Simulation summary

InAlMo₂O₈ [No. 164] by HSE06+BSE -> E_b (lowest direct exciton) 1.203 eV, first bright exciton energy E_X 3.124 eV, n_BSE(589 nm) 2.154
ZnCd₃Te₃Se [No. 160] by DFT-r2SCAN -> formation energy from the elements -0.60 eV atom⁻¹
RuCoPbO₆ [No. 149], P = 8 GPa by DFT-r2SCAN -> volumetric change -10.58 %
Ir₂CuZn [No. 99], +0.75% strain applied along the [100] axis by MACE-MPA-0 (machine-learned potential) (remark: without LO-TO splitting) -> highest optical phonon frequency at Γ 198 cm^-1
Al₄CS₄ [No. 36] by DFT (LDA) -> formation energy from the elements -0.85 eV atom⁻¹
TiO₃ [No. 166] by DFT-r2SCAN -> formation energy from the elements -1.83 eV atom⁻¹
SrSc2O4 [Cmcm] by SevenNet-l3i5 (machine-learned potential) -> volume 12.9 A^3/atom
Mo₄Si₂CN [No. 164] by DFT-PBEsol -> formation energy from the elements -0.23 eV atom⁻¹
BaVN₂ [No. 129] by DFT-PBEsol -> lowest Γ-point phonon frequency excluding acoustic modes (imaginary reported as negative) -107.0 cm^-1
Nb₂WC₂ [No. 160] by DFT-r2SCAN -> ρ(300 K) 24.9 μΩ·cm
La6BiPSe4 [C2/m] by PET-OMat-S (machine-learned potential) -> G_Hill 30.68 GPa, VRH Young's modulus 79.03 GPa, Poisson's ratio (Hill) 0.288, longitudinal wave velocity of the polycrystalline aggregate 3.988 km s⁻¹, polycrystalline transverse sound velocity 2.177 km s⁻¹, Debye temperature from elastic constants 233.4 K
ZrWS₄ [No. 187] by vdW-DF-cx -> electronic density of states near the Fermi level (within about 0.2 eV) 0.281 states/eV per atom
CsTaOI₃Br [No. 1] by DFT-PBEsol (remark: doubtful: it includes the strain energy of another functional's geometry) -> formation energy from the elements -1.54 eV atom⁻¹
In3AlP2As2 [P3m1], -3% uniaxial strain along [1-100] by DFT-HSE06 -> volume 25.3 A^3/atom
Li₅PS [No. 123], +0.8% strain applied along the [001] axis by DFT-PBEsol -> computed band gap 1.34 eV
TlSiP [No. 160] by MACE-MPA-0 (machine-learned potential) -> elastic stiffness constant C44 14.85 GPa, Poisson's ratio (Hill) 0.353, longitudinal wave velocity of the polycrystalline aggregate 3.854 km s⁻¹, polycrystalline transverse sound velocity 1.836 km s⁻¹, Debye temperature from elastic constants 210.1 K